Task: estimate the HISS result for Hf<sub>4</sub>B<sub>2</sub>GeZn (#187).
Answer: calculated VBM–CBM gap 0.00 eV

Q: What does WC give for WCo4Al3 (I4/mmm)?
A: The electronic density of states near the Fermi level (within about 0.2 eV) is 0.456 states/eV per atom, the spin polarization ratio near the Fermi energy is 30.25 % and the max. atomic spin moment m<sub>s</sub> is 0.758 μB.

Task: estimate the DFT (r2SCAN) result for Ta<sub>2</sub>NbB<sub>4</sub> (#71).
Answer: electronic density of states near the Fermi level (within about 0.2 eV) 0.257 states/eV per atom

Q: What does DFT-PBEsol give for Ti<sub>2</sub>Pd<sub>7</sub> (#12) (on the lattice of Ti2Ni7)?
A: The electronic density of states near the Fermi level (within about 0.2 eV) is 0.686 states/eV per atom.